DFT (PBEsol) run on ThCr2Si2-type BaPd2As2, (100)-oriented surface, 8.9 Å thick film finished: surface energy per unit area = 0.77 J m⁻²
DFT (PBEsol) run on aluminum iron silicide (AlFe2Si) (space group Fm-3m), (110)-oriented surface, 3.9 Å thick film (remark: doubtful) finished: surface energy per unit area = 2.55 J m⁻²
SevenNet-l3i5 (machine-learned potential) run on CrSi2-type tantalum digermanide, (0001)-oriented surface, 13.5 Å thick film finished: surface energy per unit area = 1.31 J m⁻²
PET-MAD-S 1.6 (machine-learned potential) run on BaCu (space group P63/mmc), (10-10) surface, 11.7 Å film finished: surface energy per unit area = 0.66 J m⁻²